Calculated properties

compound & symmetry & system & functional & remark & result \\
\hline
NiO (nickel oxide) & - & (001)-cut slab, slab thickness of about 10 Å & PBEsol & doubtful & density of states within about 0.2 eV of the Fermi level 1.028 states/eV per atom \\
HfNi2Si2 & I4/mmm & - & PBEsol & - & volume 13.2 Å³ per atom \\
K2Ge2CS(11-20) surface & P3m1 & thickness t = 7.0 Å & PBE & - & ionization potential 1.67 eV \\
PtPd2NiSi4 & Pm & - & PBEsol & - & density 8.604 g/cm³; mean distance to the nearest neighbour 2.372 Å; lattice constant a 5.453 Å; lattice constant b 3.471 Å; lattice constant c 5.903 Å; β of the conventional cell 90.26 ° \\
ordered AlP0.5Sb0.5 & R3m & neutral phosphorus on the aluminum site (next to 3 P and 1 Sb), 28-atom supercell, referenced to the pure elements & PBEsol & - & defect formation energy 2.32 eV \\
bcc iron(1 1 0) surface & - & thickness t = 4.0 Å & PBE & - & density of states within about 0.2 eV of the Fermi level 1.170 states/eV per atom; spin polarisation near the Fermi level -54.90 %; largest spin moment on one atom 2.585 μB \\
InScAl2O6 & Cm & - & PBEsol & - & lattice constant a 12.72 Å; lattice constant b 3.140 Å; lattice constant c 5.877 Å; density 4.474 g/cm³; mean distance to the nearest neighbour 1.836 Å; mean distance from Sc to its 6 nearest neighbours 2.119 Å \\
ordered KBr0.75Cl0.25 & Pm-3m & - & HSE03 & doubtful: it includes the strain energy of another functional's geometry & energy of mixing from KCl and KBr in the Fm-3m structure 6.392 meV/atom \\